{"compound": "In2SeS", "system": "sheet", "method": "BLYP+D3(BJ)", "remark": "doubtful", "electron affinity χ [eV]": 4.2}